Simulation summary

- Rh(PF3) on P-precovered Rh(111) (6.0 P/nm²), supercell area of 1.01 nm²: RPBE//rev-vdW-DF2 (remark: the same calculation in rev-vdW-DF2 missed its lab check on clean surfaces) formation energy (against Rh(s), HF(g), PH3(g) and H2(g)) -2.18 eV
- 3-atom Pt cluster on the β-Si3N4(10-10) surface terminated by 4.5 NH2 and 4.5 NH per nm², lowest-energy structure found, unreacted with the surface: rev-vdW-DF2 (remark: the same calculation in r2SCAN+rVV10 missed its lab check; may include a change of the surface itself; the program warned about an electronic state) binding energy per atom against free atoms (positive if bound) 3.96 eV
- pristine Cu2O (111) facet, C atom (in C5H8N2; bonded to 2 N, and to O of the surface) of reacted 1,3-dimethylimidazol-2-ylidene (turned into C5H8N2O (with O from the slab, with no bond to the surface)), θ = 0.81 nm⁻²: r2SCAN+rVV10 (remark: another termination may be more stable; the surface is metastable, as it has a lower form; includes a rearrangement of the slab; other products may be lower) bond length C-N 1.36 Å, bond length C-O (to the surface) 1.26 Å, height above the adsorbate-free surface's top heavy atom 1.9 Å
- AlN, silicon–gallium complex (Si_Al–Ga_Al), charge +1, atom: N with 1 Si at 1.77 Å, 2 Al at 1.93 to 1.94 Å and 1 Ga at 2.00 Å, 1.8 Å from the defect: r²SCAN Bader charge of N (ground state) -2.22 e, change in the Bader charge of N (from the perfect crystal) 0.19 e
- low-density a-InGaZnO4 (ρ = 5.24 g/cm³), O atom (bonded to 1 In, 1 Ga and 2 Zn; 3.83 Å from the defect) at interstitial H (charge +1; as a hydroxyl; nearest metals Zn at 2.5 Å, In at 2.7 Å, Zn at 3.0 Å, Zn at 3.1 Å and Ga at 3.4 Å): r²SCAN (remark: not checked against measurements; a learned potential made the glass; includes a lasting rearrangement of the glass; without the cell's charged background, about 0.2 eV higher per unit of positive charge; with the core hole its sign may differ) initial-state O 1s binding-energy shift (relative to its element's mean in the defect-free film) 0.16 eV, initial-state O 1s binding-energy shift (relative to the same atom without the defect) 0.04 eV
- rhombohedral Bi2Te3 (space group #166), tantalum dopant on a bismuth site: r2SCAN+rVV10 with HSE06 band edges (remark: a charge may not be stable; such peaks were too low in GaN; this method missed its lab check on levels) emission peak if radiative (hole capture at charge +1) 0.48 eV
- bare TiN(100), ordered monolayer of the thiol C7H8S (R-SH → RS* + ½ H2, R = benzyl), 3.74 molecules per nm², 1 per cell: rev-vdW-DF2 (remark: not checked against measurements) reaction energy per molecule (from the uncoated surface and the gas, negative if favourable) -1.56 eV, reaction energy per area (from the uncoated surface and the gas, negative if favourable) -5.8 eV/nm², work function of the uncoated surface 3.20 eV
- the reaction CH3CH2CH2C* → CH3CH2CHC* + H* on Si/Ti-terminated C54-TiSi2(131) (axes a < b < c): RPBE//rev-vdW-DF2 (remark: not checked against measurements) reaction energy (each species adsorbed separately) 0.21 eV